Crystal, System, Functional, Remark, Result
an isolated pair of neutral Ge and Re atoms, "lowest electronic state found, relative to the separate atoms", scalar-relativistic ωB97M-V, not checked against measurements, two-body interaction energy at 0.35 Å separation 8288.0 eV; two-body interaction energy at 0.4 Å separation 5628.0 eV; two-body interaction energy at 0.45 Å separation 3957.5 eV; two-body interaction energy at 0.5 Å separation 2845.6 eV; two-body interaction energy at 0.6 Å separation 1495.2 eV; two-body interaction energy at 0.7 Å separation 818.9 eV
isolated neutral S–Co diatomic system, "lowest state found, E(AB) − E(A) − E(B)", scalar-relativistic Hartree-Fock, not checked against measurements, two-body interaction energy at 0.5 Å separation 840.6 eV; two-body interaction energy at 0.6 Å separation 487.5 eV; two-body interaction energy at 0.7 Å separation 280.8 eV; two-body interaction energy at 0.8 Å separation 160.1 eV; two-body interaction energy at 0.9 Å separation 95.68 eV; two-body interaction energy at 1 Å separation 60.26 eV
isolated neutral Be–In diatomic system, "lowest state found, E(AB) − E(A) − E(B)", scalar-relativistic r2SCAN, not checked against measurements, two-body interaction energy at 0.9 Å separation 61.97 eV; two-body interaction energy at 1 Å separation 40.37 eV; two-body interaction energy at 1.1 Å separation 27.04 eV; two-body interaction energy at 1.2 Å separation 18.42 eV; two-body interaction energy at 1.3 Å separation 12.62 eV; two-body interaction energy at 1.4 Å separation 8.592 eV
an isolated pair of neutral Kr and Zr atoms, "lowest electronic state found, relative to the separate atoms", scalar-relativistic LDA, not checked against measurements, two-body interaction energy at 2.2 Å separation 1.319 eV; two-body interaction energy at 2.4 Å separation 0.346 eV; two-body interaction energy at 2.6 Å separation -0.026 eV; two-body interaction energy at 2.8 Å separation -0.151 eV; two-body interaction energy at 3 Å separation -0.162 eV
homonuclear pair of neutral calcium atoms in isolation, "lowest state found, E(AB) − E(A) − E(B)", scalar-relativistic MP2, "not checked against measurements; less sure, as one determinant describes the pair poorly", two-body interaction energy at 0.25 Å separation 5006.1 eV; two-body interaction energy at 1.6 Å separation 13.92 eV; two-body interaction energy at 3.25 Å separation 0.841 eV; two-body interaction energy at 3.5 Å separation 0.554 eV; two-body interaction energy at 3.75 Å separation 0.405 eV
isolated neutral O–Ba diatomic system, "lowest state found, E(AB) − E(A) − E(B)", scalar-relativistic LDA, not checked against measurements, two-body interaction energy at 1.1 Å separation 34.07 eV; two-body interaction energy at 1.2 Å separation 16.86 eV; two-body interaction energy at 1.3 Å separation 6.615 eV; two-body interaction energy at 1.4 Å separation 0.529 eV; two-body interaction energy at 1.5 Å separation -3.096 eV; two-body interaction energy at 1.6 Å separation -5.243 eV
isolated neutral Ti–Mo diatomic system, "lowest state found, E(AB) − E(A) − E(B)", scalar-relativistic CCSD(T), not checked against measurements, two-body interaction energy at 0.35 Å separation 4306.9 eV; two-body interaction energy at 0.4 Å separation 2983.8 eV; two-body interaction energy at 0.45 Å separation 2142.6 eV; two-body interaction energy at 0.5 Å separation 1575.3 eV; two-body interaction energy at 0.6 Å separation 897.0 eV; two-body interaction energy at 0.7 Å separation 525.0 eV
isolated neutral He–Pd diatomic system, "lowest state found, E(AB) − E(A) − E(B)", scalar-relativistic MP2, not checked against measurements, two-body interaction energy at 0.07 Å separation 10769.8 eV; two-body interaction energy at 0.1 Å separation 6256.2 eV; two-body interaction energy at 0.125 Å separation 4314.0 eV; two-body interaction energy at 0.15 Å separation 3125.6 eV; two-body interaction energy at 0.2 Å separation 1836.6 eV; two-body interaction energy at 0.25 Å separation 1193.1 eV
isolated neutral Al–Cs diatomic system, "lowest state found, E(AB) − E(A) − E(B)", scalar-relativistic Hartree-Fock, not checked against measurements, two-body interaction energy at 0.6 Å separation 804.9 eV; two-body interaction energy at 0.7 Å separation 496.0 eV; two-body interaction energy at 0.8 Å separation 311.6 eV; two-body interaction energy at 0.9 Å separation 205.0 eV; two-body interaction energy at 1 Å separation 141.8 eV; two-body interaction energy at 1.1 Å separation 101.9 eV
isolated neutral I–Bi diatomic system, "lowest state found, E(AB) − E(A) − E(B)", scalar-relativistic MP2, not checked against measurements, two-body interaction energy at 0.8 Å separation 978.6 eV; two-body interaction energy at 0.9 Å separation 619.0 eV; two-body interaction energy at 1 Å separation 395.0 eV; two-body interaction energy at 1.1 Å separation 255.6 eV
isolated neutral B–Pb diatomic system, "lowest state found, E(AB) − E(A) − E(B)", scalar-relativistic LDA, not checked against measurements, two-body interaction energy at 0.5 Å separation 688.5 eV; two-body interaction energy at 0.6 Å separation 394.6 eV; two-body interaction energy at 0.7 Å separation 231.5 eV
an isolated pair of neutral K and Cd atoms, "lowest electronic state found, relative to the separate atoms", scalar-relativistic MP2, not checked against measurements, two-body interaction energy at 2.2 Å separation 2.860 eV; two-body interaction energy at 2.4 Å separation 1.637 eV; two-body interaction energy at 2.6 Å separation 0.912 eV; two-body interaction energy at 2.8 Å separation 0.485 eV; two-body interaction energy at 3 Å separation 0.239 eV; two-body interaction energy at 3.25 Å separation 0.080 eV